formula	system	functional	remark	result
amorphous InGaZnO4 (a-InGaZnO4)	H atom (neighbours Zn at 1.75 Å (which has 3 O), In at 2.13 Å (5 O); nearest O at 2.59 and 2.70 Å; H at 1.91 Å) at an O vacancy holding two H (charge +1; as two H on metals; the missing O was bonded to 3 In and 1 Zn; nearest metals Zn at 1.7 Å, In at 2.3 Å, In at 2.3 Å, In at 2.5 Å and Zn at 3.0 Å)	DFT-r2SCAN	a learned potential made the glass; the structure isn't a minimum in HSE06; this form is never the stable one in HSE06	¹H isotropic hyperfine coupling constant 528 MHz; principal value of A(¹H) with the smallest magnitude 526 MHz; intermediate-magnitude principal value of the ¹H hyperfine tensor 528 MHz; A_max(¹H) (hyperfine principal value of largest magnitude) 531 MHz
amorphous In-Ga-Zn oxide (In:Ga:Zn = 1:3:6)	H atom (neighbours Zn at 1.73 Å (which has 3 O), Ga at 1.85 Å (3 O); nearest O at 2.55 and 2.77 Å) at an O vacancy holding one H (charge 0; as H on metal; the missing O was bonded to 1 Ga and 3 Zn; nearest metals Ga at 1.8 Å, Zn at 1.9 Å, Zn at 2.4 Å, Zn at 2.7 Å and Ga at 2.9 Å)	DFT-r2SCAN	not checked against measurements; a learned potential made the glass; it may ionize in a larger cell; this form is never the stable one in HSE06	¹H isotropic hyperfine coupling constant 87.3 MHz; principal value of A(¹H) with the smallest magnitude 81.6 MHz; intermediate-magnitude principal value of the ¹H hyperfine tensor 82.5 MHz; A_max(¹H) (hyperfine principal value of largest magnitude) 97.7 MHz
amorphous oxide of In and Zn in the atomic ratio 1:3	H atom (neighbours Zn at 1.68 Å (which has 3 O), Zn at 1.78 Å (3 O); nearest O at 2.66 and 2.71 Å; H at 1.98 Å) with the most spin in its sphere at an O vacancy holding two H (charge +1; as two H on metals; the missing O was bonded to 1 In and 3 Zn; nearest metals Zn at 1.9 Å, Zn at 2.1 Å, Zn at 2.2 Å, In at 2.4 Å and Zn at 3.0 Å)	DFT-r2SCAN	a learned potential made the glass; the structure isn't a minimum in HSE06; this form is never the stable one in HSE06	¹H isotropic hyperfine coupling constant 465 MHz; principal value of A(¹H) with the smallest magnitude 464 MHz; intermediate-magnitude principal value of the ¹H hyperfine tensor 464 MHz; A_max(¹H) (hyperfine principal value of largest magnitude) 468 MHz
amorphous oxide of In and Ga in the atomic ratio 1:1	H atom (neighbours Ga at 1.98 Å (which has 3 O); nearest O at 2.51 and 2.60 Å; H at 0.843 Å) at an O vacancy holding two H (charge +1; as H2; the missing O was bonded to 3 Ga; nearest metals Ga at 1.8 Å, Ga at 2.2 Å, Ga at 2.3 Å, Ga at 3.3 Å and In at 3.4 Å)	LAK on r²SCAN geometries	not checked against measurements; a learned potential made the glass; it may ionize in a larger cell; this form is never the stable one in HSE06	¹H isotropic hyperfine coupling constant 48.3 MHz; principal value of A(¹H) with the smallest magnitude 29.8 MHz; intermediate-magnitude principal value of the ¹H hyperfine tensor 31.8 MHz; A_max(¹H) (hyperfine principal value of largest magnitude) 83.1 MHz
a-InGaZnO (In:Ga:Zn = 2:1:1)	H that isn't a hydroxyl's at interstitial H (charge 0; with a neutral H atom or a hole on O)	LAK on r²SCAN geometries	a learned potential made the glass; such forms are almost never the stable ones; some sites ionize in HSE06	average isotropic ¹H hyperfine coupling constant over 5 sites 768 MHz; ¹H isotropic hyperfine coupling a_iso (lowest of 5 sites) 543 MHz; maximum isotropic ¹H hyperfine coupling constant over 5 sites 1115 MHz; standard deviation (1σ) of the ¹H isotropic hyperfine coupling constant over 5 sites 219 MHz
a-InGaZnO (In:Ga:Zn = 2:3:1)	H atom (neighbours Ga at 1.63 Å (which has 4 O), Ga at 2.00 Å (5 O); nearest O at 2.41 and 2.53 Å) at an O vacancy holding one H (charge 0; as H on metal; the missing O was bonded to 2 In and 2 Ga; nearest metals In at 1.7 Å, Zn at 1.8 Å, Ga at 2.2 Å, Ga at 3.2 Å and Ga at 3.6 Å)	LAK on r²SCAN geometries	not checked against measurements; a learned potential made the glass; it may ionize in a larger cell; this form is never the stable one in HSE06	¹H isotropic hyperfine coupling constant 26.7 MHz; principal value of A(¹H) with the smallest magnitude 25.6 MHz; intermediate-magnitude principal value of the ¹H hyperfine tensor 26.0 MHz; A_max(¹H) (hyperfine principal value of largest magnitude) 28.5 MHz
amorphous oxide of In and Zn in the atomic ratio 1:2	H atom (neighbours Zn at 1.82 Å (which has 3 O), In at 1.95 Å (4 O), In at 2.17 Å (5 O); nearest O at 2.73 and 2.76 Å) at an O vacancy holding two H (charge +1; as two H on metals; the missing O was bonded to 2 In and 2 Zn; nearest metals Zn at 1.9 Å, In at 2.1 Å, In at 2.3 Å, Zn at 3.0 Å and Zn at 3.4 Å)	DFT-r2SCAN	a learned potential made the glass; this form is never the stable one in HSE06	¹H isotropic hyperfine coupling constant 23 MHz; principal value of A(¹H) with the smallest magnitude 20.1 MHz; intermediate-magnitude principal value of the ¹H hyperfine tensor 21.0 MHz; A_max(¹H) (hyperfine principal value of largest magnitude) 27.9 MHz
amorphous oxide of Ga and Zn in the atomic ratio 1:1	H atom (neighbours Zn at 1.72 Å (which has 5 O), Zn at 1.81 Å (4 O); nearest O at 2.49 and 2.53 Å) with the most spin in its sphere at interstitial H (charge 0; as H on metal; nearest metals Zn at 1.7 Å, Zn at 1.8 Å, Ga at 3.2 Å, Ga at 3.3 Å and Ga at 3.3 Å)	LAK on r²SCAN geometries	a learned potential made the glass; the structure isn't a minimum in HSE06; this form is never the stable one in HSE06	¹H isotropic hyperfine coupling constant 708 MHz; principal value of A(¹H) with the smallest magnitude 706 MHz; intermediate-magnitude principal value of the ¹H hyperfine tensor 708 MHz; A_max(¹H) (hyperfine principal value of largest magnitude) 712 MHz
amorphous oxide of Ga and Zn in the atomic ratio 5:1	H atom (neighbours Ga at 1.66 Å (which has 3 O), Ga at 1.78 Å (4 O); nearest O at 2.56 and 2.57 Å) at an O vacancy holding one H (charge 0; as H on metal; the missing O was bonded to 3 Ga; nearest metals Ga at 1.7 Å, Ga at 1.8 Å, Ga at 2.4 Å, Ga at 3.4 Å and Ga at 3.7 Å)	HSE06 on r²SCAN geometries	not checked against measurements; a learned potential made the glass; this form is never the stable one in HSE06	¹H isotropic hyperfine coupling constant 2.1 MHz; principal value of A(¹H) with the smallest magnitude 1.0 MHz; intermediate-magnitude principal value of the ¹H hyperfine tensor 1.3 MHz; A_max(¹H) (hyperfine principal value of largest magnitude) 4.2 MHz
a-InGaZnO (In:Ga:Zn = 3:1:2)	H atom (neighbours In at 1.84 Å (which has 4 O), In at 2.25 Å (3 O); nearest O at 2.70 and 2.95 Å) at an O vacancy holding one H (charge 0; as H on metal; the missing O was bonded to 3 In; nearest metals In at 2.0 Å, In at 2.2 Å, In at 2.4 Å, Zn at 3.4 Å and Zn at 3.5 Å)	DFT-r2SCAN	not checked against measurements; a learned potential made the glass; it may ionize in a larger cell; this form is never the stable one in HSE06	¹H isotropic hyperfine coupling constant 62.6 MHz; principal value of A(¹H) with the smallest magnitude 55.8 MHz; intermediate-magnitude principal value of the ¹H hyperfine tensor 56.6 MHz; A_max(¹H) (hyperfine principal value of largest magnitude) 75.3 MHz
amorphous Ga-Zn oxide (Ga:Zn = 1:2)	H atom (neighbours Zn at 1.78 Å (which has 4 O), Zn at 1.81 Å (3 O), Zn at 1.98 Å (4 O); nearest O at 2.46 and 2.54 Å) at interstitial H (charge 0; as H on metal; nearest metals Zn at 1.8 Å, Zn at 1.8 Å, Zn at 2.0 Å, Zn at 2.6 Å and Ga at 2.8 Å)	LAK on r²SCAN geometries	a learned potential made the glass; the structure isn't a minimum in HSE06; this form is never the stable one in HSE06	¹H isotropic hyperfine coupling constant 553 MHz; principal value of A(¹H) with the smallest magnitude 552 MHz; intermediate-magnitude principal value of the ¹H hyperfine tensor 553 MHz; A_max(¹H) (hyperfine principal value of largest magnitude) 555 MHz
amorphous In-Ga oxide (In:Ga = 1:5)	H atom (nearest O at 0.994 and 2.52 Å; its O has Ga at 1.86 Å (which has 5 O), In at 2.14 Å (5 O)) at interstitial H (charge 0; as a hydroxyl; nearest metals Ga at 2.1 Å, Ga at 2.4 Å, In at 2.7 Å, Ga at 2.7 Å and Ga at 3.3 Å)	LAK on r²SCAN geometries	not checked against measurements; a learned potential made the glass; this form is never the stable one in HSE06	¹H isotropic hyperfine coupling constant -18.7 MHz; principal value of A(¹H) with the smallest magnitude 29.0 MHz; intermediate-magnitude principal value of the ¹H hyperfine tensor -39.3 MHz; A_max(¹H) (hyperfine principal value of largest magnitude) -45.6 MHz
amorphous oxide of In and Zn in the atomic ratio 1:5	H atom (neighbours Zn at 1.73 Å (which has 4 O), Zn at 1.76 Å (4 O); nearest O at 2.44 and 2.47 Å) at interstitial H (charge 0; as H on metal; nearest metals Zn at 1.7 Å, Zn at 1.8 Å, Zn at 2.9 Å, Zn at 3.2 Å and Zn at 3.2 Å)	HSE06 on r²SCAN geometries	a learned potential made the glass; this form is never the stable one in HSE06	¹H isotropic hyperfine coupling constant 718 MHz; principal value of A(¹H) with the smallest magnitude 717 MHz; intermediate-magnitude principal value of the ¹H hyperfine tensor 718 MHz; A_max(¹H) (hyperfine principal value of largest magnitude) 719 MHz